Computed values

Q: What does r2SCAN+rVV10 give for an N atom (in C6H18N3Si; bonded to 2 C and Si; one of 3 alike) of reacted SiH(NMe2)3 (split into C6H18N3Si (on O) and H (on Ru)) on O-precovered Ru(0001) (0.25 ML, hcp sites, 2×2) (θ = 0.99 nm⁻²) (remark: other products may be lower)?
A: The minimum N–C bond length is 1.44 Å, the d_max(N–C) is 1.45 Å, the bond length d(N-Si) is 1.71 Å and the vertical offset Δz from the highest non-H atom of the pre-adsorption surface is 2.4 Å.

Task: estimate the r2SCAN+rVV10 result for an N atom (bonded to 2 C) of intact adsorbed 1,2,4-triazole on bare TiN(100) (coverage 0.86 per nm²).
Answer: minimum N–C bond length 1.32 Å, d_max(N–C) 1.35 Å and vertical offset Δz from the highest non-H atom of the pre-adsorption surface 4.4 Å

Task: estimate the r2SCAN+rVV10 result for an N atom (in C6H16NSi; bonded to 2 C and Si) of reacted SiH3(NiPr2) (split into C6H16NSi (on O) and H (on Hf)) on clean (-111)-oriented monoclinic HfO₂ surface (θ = 0.76 nm⁻²) (remark: other products may be lower).
Answer: minimum N–C bond length 1.48 Å, d_max(N–C) 1.49 Å, bond length d(N-Si) 1.73 Å and vertical offset Δz from the highest non-H atom of the pre-adsorption surface 2.2 Å

Q: What does r2SCAN+rVV10 give for an N atom (in C6H18HfN3; bonded to 2 C and Hf; one of 2 alike) of the adsorbed product of the step O-Hf(NEtMe)3* + NH3 → O-Hf(NH2)(NEtMe)2* + HNEtMe (earlier: Hf(NEtMe)4 binds at O-H and loses NEtMe as HNEtMe) on silanol-terminated SiO₂ (α-cristobalite, (101) face) with 4.9 single ≡Si–OH sites per nm² (θ = 0.61 nm⁻²) (remark: the product may have lower forms)?
A: The minimum N–C bond length is 1.45 Å, the d_max(N–C) is 1.46 Å, the bond length d(N-Hf) is 2.01 Å and the vertical offset Δz from the highest non-H atom of the pre-adsorption surface is 2.6 Å.

Q: What does r2SCAN+rVV10 give for an N atom (bonded to 2 C and Si, and to Ga of the surface; one of 2 alike) of intact adsorbed SiH(NMe2)3 on bare non-crystalline InGaZnO₄ (θ = 0.86 nm⁻²) (remark: one small patch, and a learned potential made the glass; at best metastable, as a reacted form is lower; a bond of the surface opens)?
A: The minimum N–C bond length is 1.47 Å, the d_max(N–C) is 1.49 Å, the bond length d(N-Si) is 1.95 Å, the nitrogen–gallium bond distance to the surface is 1.97 Å and the vertical offset Δz from the highest non-H atom of the pre-adsorption surface is -0.1 Å.